DFT results

According to LDA, HfZr2Ti4N7 [R3m] (remark: doubtful: it includes the strain energy of another functional's geometry) has a formation energy of -2.36 eV/atom.
At the PET-OMat-S (machine-learned potential) level, LaYGa$_2$ [No. 123] shows a formation energy of -0.59 eV/atom.
At the r2SCAN level, Pd10Au2SbAs [I4/mmm] shows a formation energy of -0.26 eV/atom.
At the PET-OMat-S (machine-learned potential) level, Sc2FeRu3C2P2 [Cm] shows a formation energy of -0.63 eV/atom.
At the r2SCAN level, LaRhP [No. 194] shows a formation energy of -1.39 eV/atom.
According to optPBE-vdW, Mn$_6$Fe$_6$CoNi$_2$ [No. 8] (remark: doubtful: it includes the strain energy of another functional's geometry) has a formation energy of 0.08 eV/atom.
According to r2SCAN, Mg$_3$S$_2$Te [No. 8] has a formation energy of -1.40 eV/atom.
According to r2SCAN, Ga$_4$BP$_4$Sb [No. 160] has a formation energy of -0.18 eV/atom.
At the r2SCAN level, NaSrRhF₆ [P312, no. 149] shows a formation energy of -2.91 eV/atom.
At the MACE-MPA-0 (machine-learned potential) level, Ba$_3$Y$_2$O$_6$ [No. 139] shows a formation energy of -3.08 eV/atom.
At the AM05 level, Mg$_2$CdZn$_2$Te$_5$ [No. 119] (remark: doubtful: it includes the strain energy of another functional's geometry) shows a formation energy of -0.49 eV/atom.
At the PET-OMat-S (machine-learned potential) level, CoPt3 [Pm-3m] shows a formation energy of -0.07 eV/atom.